Computed values

Compound, System, Method, Remark, Result
amorphous SiO2 with 4.1 OH per nm², "reaction O-H* + MoO2Cl2 → O-MoO2Cl* + HCl at a full inhibitor layer of bis(dimethylamino)dimethylsilane (bound by SiMe2(NMe2)2 + H* → SiC4H12N* + C2H7N; 2.1 per nm²), less one molecule per cell,, 1.45 nm² cell", HSE06-D3(BJ)//r2SCAN+rVV10, not checked against measurements; a higher saddle may lie on the way; an unconfirmed saddle; one patch of a glass that a learned potential made; the reference layer relaxed to a lower form; the slab has a lower form, energy of the transition state with respect to the separated reactants 0.11 eV; ΔE‡ (from the adsorbed state) 0.81 eV
amorphous InGaZnO4 (cooled at 270 K/ps), "O atom (neighbours Ga at 1.85 Å (which has 4 O), Ga at 1.96 Å (4 O), Zn at 2.00 Å (4 O); 2.29 Å from the defect) at an O vacancy (charge +2; the missing O was bonded to 1 In, 1 Ga and 1 Zn; nearest metals In at 1.9 Å, Zn at 2.0 Å, Ga at 2.5 Å, Ga at 3.1 Å and Ga at 3.3 Å), 1 eV broadening, energy scale calibrated to ZnO's measured peak", LAK with a full core hole on r2SCAN geometries, not checked against measurements; a learned potential made the glass, O K-edge XAS peak cross-section (1st of 3 peaks) 1.33 Mb; oxygen K-edge photoabsorption cross section at peak 2 of 3 0.46 Mb; O K-edge XANES intensity at the top of peak 3 of 3 (as a cross section) 0.40 Mb